Calculated properties

crystal	symmetry	theory	result
trigonal LaRhSbO6	#149	r²SCAN	hole mass (in the ab plane) 2.9 m_e; hole mass (along c) 3.5 m_e
monoclinic C15H17NO3	#4	r2SCAN+rVV10	hole mass (along b) 26 m_e; hole mass (at 16° from [101]) 33 m_e
Rb2Ag2SnTe4	Fmm2	r2SCAN+rVV10	hole mass (along a) 0.28 m_e; hole mass (along c) 1.2 m_e; hole mass (along b) 2.2 m_e
tetragonal Rb4InI5	#79	r2SCAN+rVV10	hole mass (in the ab plane) 19 m_e; hole mass (along c) 0.37 m_e
tetragonal NH4AlF4 (ammonium tetrafluoroaluminate)	#135	r2SCAN+rVV10	hole mass (in the ab plane) 4.7 m_e; hole mass (along c) 4.8 m_e
(H3O)2LiTiF6	C2/m	r2SCAN+U+rVV10	hole mass (along c) 36 m_e
orthorhombic BaSn2O3	#74	r²SCAN	hole mass (along b) 0.30 m_e; hole mass (along a) 0.40 m_e; hole mass (along c) 1.5 m_e
Ca2YbSbBr3	P4/mmm	r2SCAN+rVV10	hole mass (in the ab plane) 37 m_e; hole mass (along c) 16 m_e
trigonal KSeO3F	#164	r²SCAN	hole mass (in the ab plane) 3.4 m_e
triclinic C2H6BF4N5	#2	r2SCAN+rVV10	hole mass (at 14° from a) 9.6 m_e; hole mass (at 11° from [10−1]) 25 m_e
monoclinic RbCuCl3 (rubidium copper trichloride)	#15	r2SCAN+rVV10	hole mass (at 13° from a) 12 m_e; hole mass (at 13° from the normal to the ab plane) 16 m_e; hole mass (along b) 28 m_e
triclinic C11H6O4	#2	r2SCAN+rVV10	hole mass (at 6° from b) 2.5 m_e; hole mass (at 7° from the normal to the ab plane) 6.6 m_e; hole mass (at 9° from the normal to the bc plane) 20 m_e
PdSe2S4Cl2	P-1	r2SCAN+rVV10	hole mass (at 29° from [1−11]) 2.3 m_e; hole mass (at 21° from [110]) 3.3 m_e; hole mass (at 16° from c) 9.7 m_e
monoclinic YBiO4	#15	r²SCAN	hole mass (at 3° from the normal to the ab plane) 2.8 m_e; hole mass (at 3° from a) 4.0 m_e; hole mass (along b) 4.7 m_e
orthorhombic MnCrO4 (manganese chromate)	#63	r2SCAN+U	hole mass (along c) 1.4 m_e; hole mass (along a) 2.2 m_e; hole mass (along b) 5.6 m_e
tetragonal Li5CoN2Br	#123	r²SCAN	hole mass (in the ab plane) 2.5 m_e; hole mass (along c) 5.3 m_e